Simulation summary

Within r2SCAN, an O atom (bonded to 1 In, 1 Ga and 1 Zn; 2.48 Å from the defect) at interstitial H (charge +1; as a hydroxyl; nearest metals Zn at 2.2 Å, Zn at 2.4 Å, Zn at 2.7 Å, In at 2.7 Å and In at 2.9 Å) in InGaZnO4 with an amorphous structure (remark: not checked against measurements; a learned potential made the glass; without the cell's charged background, about 0.2 eV higher per unit of positive charge; with the core hole its sign may differ) is found to have an initial-state O 1s binding-energy shift (relative to its element's mean in the defect-free film) of -0.02 eV and an initial-state O 1s binding-energy shift (relative to the same atom without the defect) of -0.07 eV.